[QSGW] Na2Cd3S6 (P-4m2): E_g^dir (QSGW) = 2.32 eV